Crystal, Symmetry, Case, Method, Remark, Result
SrZn2N2(10-10) surface, P-3m1, -, r²SCAN, -, surface energy γ 0.9 J/m^2
Ba4Ag3Zn, Pmm2, -, r²SCAN+rVV10, -, bulk elastic modulus 23 GPa
SrNiAl4, Cmcm, -, GGA-PBEsol, -, 300 K nanowire resistivity for a square cross section 8 nm on a side 19.5 μΩ·cm
LiYTe2, R-3m, -, r²SCAN, -, calculated VBM–CBM gap 1.4 eV
CuInTeS, I212121, -, HSE06+D3, -, magnetic moment per atom 0.0 μB/atom
La3Al2(011) surface, Immm, -, r²SCAN, -, work function Φ 2.9 eV
CsSrSiO3(OH), P21, (101) surface, r²SCAN, -, surface energy γ 0.5 J/m^2
CaNb2O4, Pbcm, -, PBE0, without LO-TO splitting, highest Γ-point phonon frequency 734 1/cm
Tm2Al3, Fdd2, -, r²SCAN, -, formation energy -0.5 eV/atom
LaSbO4, P2_1/c, -, r²SCAN, -, "phononic thermal conductivity κph parallel to the crystallographic a axis at 300 K from the BTE at the r2SCAN level 3.08 W/mK; b-axis κl at T = 300 K obtained by solving the BTE with the r²SCAN functional 4.81 W/mK; lattice contribution to the c-axis thermal conductivity at 300 K from Boltzmann transport theory at the r2SCAN level 5.20 W/mK; Λ50 at 300 K (phonon BTE, r2SCAN) 36.2 nm; isotropic average of the lattice thermal conductivity tensor at 300 K without isotopic disorder (phonon Boltzmann equation, r2SCAN meta-GGA) 4.38 W/mK; four-phonon scattering rate of heat-carrying phonons normalized to their total rate at 300 K (Boltzmann equation, r2SCAN functional) 8.9 %"
LaMoO4, C2/c, -, r²SCAN+rVV10, -, largest local moment 0.44 μ_B; magnetization 0.00 T; E(lowest non-FM order) − E(FM) -2 meV per magnetic atom
MnCo3Ge2, Pmma, -, r²SCAN, -, theoretical density 8.67 g cm⁻³; E_compound − E_competing phases 182 meV per atom; cohesive energy of the solid 4.23 eV/atom; DOS at the Fermi level 0.47 per eV per atom